{"formula": "α-cristobalite SiO2(101) with 4.9 single silanols per nm²", "case": "etch step (*O)SiF3 + HBr(g) → *OH + SiBrF3(g) (HBr breaking the last Si-O back bond; once the site has reacted with 2 HF), 1.63 nm² cell", "xc": "rev-vdW-DF2//r²SCAN+rVV10", "remark": "r2SCAN+rVV10 missed its lab check on barriers; a higher saddle may lie on the way; the saddle covers only a later part of the step", "activation barrier (from the start of the path) [eV]": 1.30, "transition-state energy (relative to the separated reactants) [eV]": 0.92, "overall barrier (largest rise from any state to a later one, desorption included) [eV]": 1.30}
{"formula": "Ga-substituted m-phase ZrO₂ (P21/c) with a Ga cation fraction of 12.5% and a compensating O-vacancy fraction of 3.12%", "case": "clamped to the polar phase's (111) plane at +2% biaxial strain, in its own lowest orientation, one quasi-random Zr28Ga4O62 cell", "xc": "DFT (r2SCAN)", "remark": "not checked against measurements", "shortest edge of the pseudocubic cell [Å]": 4.963, "middle edge of the pseudocubic cell [Å]": 5.181, "longest edge of the pseudocubic cell [Å]": 5.317}
{"formula": "ZrN (zirconium nitride)", "sg": "#225", "case": "randomly distributed substitutional C on N sites, 5.8 per 100 lattice sites, or 12% of the N sites", "xc": "r²SCAN on PBEsol geometries", "rough share of the projected density of states at the Fermi level (on Zr) [%]": 83, "rough share of the projected density of states at the Fermi level (on N) [%]": 16, "rough share of the projected density of states at the Fermi level (on C) [%]": 2}
{"formula": "the reaction Ta(CH3)Cl* → TaCl* + CH3* on Si-terminated TaSi2(10-12)", "xc": "optB88-vdW//rev-vdW-DF2", "remark": "this method puts whole depositions too far uphill", "reaction energy (each species adsorbed separately) [eV]": -0.45}
{"formula": "amorphous indium gallium zinc oxide with an atomic ratio of In:Ga:Zn = 1:3:6", "case": "O atom (bonded to 1 In, 1 Ga and 2 Zn; 3.46 Å from the defect) at an O vacancy holding one H (charge -1; as H on metal; the missing O was bonded to 2 Ga and 2 Zn; nearest metals Ga at 1.3 Å, Zn at 1.8 Å, Zn at 2.0 Å, Zn at 3.1 Å and Ga at 3.6 Å)", "xc": "LAK on r²SCAN geometries", "remark": "such values missed their lab check; a learned potential made the glass; metals trap two of the electrons, and in HSE06 such forms are almost never as stable as charge +1; includes a lasting rearrangement of the glass; the sign means little, as η is near 1", "quadrupole coupling C_Q of ¹⁷O [MHz]": 1.06}
{"formula": "amorphous TiO₂ with 4.1 OH/nm²", "case": "reaction [C2H5O]* + MoCl5 → Cl* + [C2H5O]MoCl4 at a full inhibitor layer of ethanol (bound by EtOH + OH* → C2H5O* + H2O; 4.1 per nm²), less one molecule per cell,, 1.46 nm² cell, gas at 10 Pa", "xc": "transition-state theory on optB88-vdW//r²SCAN+rVV10", "remark": "not checked against measurements; from a constrained structure, not a true saddle; one patch of a glass that a learned potential made; the adsorbed product is only the whole precursor, with a bridging ligand; the products lie above the transition state; with estimated vibrations", "log10 of the net rate per site in s⁻¹, ignoring competing reactions (250 °C)": 4.1, "log10 of the net rate per site in s⁻¹, ignoring competing reactions (400 °C)": 4.1, "log10 of the net rate per site in s⁻¹, ignoring competing reactions (550 °C)": 3.9}
{"formula": "amorphous indium gallium zinc oxide with an atomic ratio of In:Ga:Zn = 5:1:3", "case": "O atom (bonded to 4 In; to 3 In without the defect; 3.79 Å from the defect) at an O vacancy holding one H (charge -1; as H on metal; the missing O was bonded to 3 In and 1 Zn; nearest metals In at 1.7 Å, Zn at 2.1 Å, In at 2.5 Å, In at 2.6 Å and In at 3.4 Å)", "xc": "DFT (r2SCAN)", "remark": "not checked against measurements; a learned potential made the glass; it may ionize in a larger cell; metals trap two of the electrons, and in HSE06 such forms are almost never as stable as charge +1; without the cell's charged background, about 0.2 eV higher per unit of positive charge; with the core hole its sign may differ", "initial-state O 1s binding-energy shift (relative to its element's mean in the defect-free film) [eV]": 0.38, "initial-state O 1s binding-energy shift (relative to the same atom without the defect) [eV]": 0.40}
{"formula": "gaseous Pb(NH2)4", "xc": "PBE0-D3(BJ)", "Pb-N distance (centre to ligand) [Å]": 2.130, "intrinsic atomic orbital charge on the central Pb [e]": 1.39, "Bader charge on the central Pb [e]": 1.72}
{"formula": "underdense amorphous InGaZnO₄ of density 5.24 g/cm³", "case": "O atom (bonded to 1 In, 1 Ga and 1 Zn; 2.78 Å from the defect) at an O vacancy holding two H (charge +2; as one H on metal and a hydroxyl; the missing O was bonded to 2 Ga and 2 Zn; nearest metals Ga at 1.8 Å, Ga at 1.9 Å, Zn at 2.6 Å, Zn at 3.4 Å and Zn at 3.6 Å)", "xc": "DFT (r2SCAN)", "remark": "not checked against measurements; a learned potential made the glass; includes a lasting rearrangement of the glass; without the cell's charged background, about 0.2 eV higher per unit of positive charge; with the core hole its sign may differ", "initial-state O 1s binding-energy shift (relative to its element's mean in the defect-free film) [eV]": 0.09, "initial-state O 1s binding-energy shift (relative to the same atom without the defect) [eV]": 0.00}
{"formula": "Al in place of one Rh atom in the top plane of the Rh(110) surface", "xc": "rev-vdW-DF2", "height of Al above the clean surface's top atoms [Å]": -0.03, "displacement of Al from the lattice site [Å]": 0.03, "distance from Al to the nearest Rh [Å]": 2.59, "Bader charge of Al [e]": 1.55, "largest displacement of a host atom [Å]": 0.04}
{"formula": "gaseous CrOF4", "case": "name: tetrafluorooxochromium", "xc": "B2GP-PLYP-D3(BJ)//ωB97X-D3(BJ)", "remark": "not checked against measurements", "vertical electron affinity [eV]": 4.02}
{"formula": "C (carbon)", "sg": "#227", "case": "Cu at a substitutional site, charge +1, spin 1, about C3v symmetry, nucleus: C with 4 C at 1.53 to 1.55 Å, 3.86 Å from the atom with the most spin, mean of 3 alike", "xc": "hybrid DFT (HSE06)", "isotropic ¹³C hyperfine coupling a [MHz]": 10.3, "axial ¹³C hyperfine coupling b (A∥ = a + 2b) [MHz]": 2.03, "net spin on the atom (in its Voronoi cell) [electrons]": 0.028, "net s spin on the atom (in its PAW sphere) [electrons]": 0.003, "net p spin on the atom (in its PAW sphere) [electrons]": 0.019}
{"formula": "TiSi₂ thermal ALD with sequential TiBr₄ and SiH₂Cl₂ pulses on Si-terminated C54-type TiSi₂(111)", "case": "doses: 10 Pa for 2 s then 100 Pa for 10 s, with 5 s purges", "xc": "a mean-field microkinetic model on r²SCAN+rVV10//rev-vdW-DF2 (worse than guessing on published processes)", "remark": "this model missed its lab check; saturation is unsure, as dense layers rebuild the surface; no growth of TiSi2; that may be false, as this functional puts deposition too far uphill; not yet steady", "net Si growth per cycle (200 °C) [atoms/nm²]": 0.00, "net Ti growth per cycle (200 °C) [atoms/nm²]": 0.00}
{"formula": "one Ta atom on free-standing pristine monolayer 1T-PtSe2", "xc": "RPBE on r²SCAN+rVV10 geometries", "remark": "the same calculation in r2SCAN+rVV10 missed its lab check; may not be converged", "binding energy (at its deepest site, against the free atom, positive if bound) [eV]": 6.65, "energy relative to the free atom (at the transition state for passing through) [eV]": -5.43}
{"formula": "O vacancy near the interface of SiO₂ on polar GaN surfaces", "case": "2.5 Å into the amorphous SiO2 from interface 1, the Ga face, (0001), of GaN against SiO2, at a site bonded to 2 Si", "xc": "HISS", "remark": "one site in one model; a lower state of another sort isn't counted; the defect moves or rebonds away from this site; a charge may be bound only by the small cell; the same calculation in HSE06 missed its lab check", "effective correlation energy U (charge +1) [eV]": -1.64}
{"formula": "molybdenum–palladium neutral-atom pair in isolation", "case": "lowest electronic state found, head-on collision, by centre-of-mass energy", "xc": "scalar-relativistic r²SCAN", "remark": "not checked against measurements", "distance of closest approach (at 1 eV) [Å]": 1.876, "distance of closest approach (at 3 eV) [Å]": 1.779, "distance of closest approach (at 10 eV) [Å]": 1.600, "distance of closest approach (at 30 eV) [Å]": 1.384, "distance of closest approach (at 100 eV) [Å]": 1.136, "distance of closest approach (at 300 eV) [Å]": 0.913}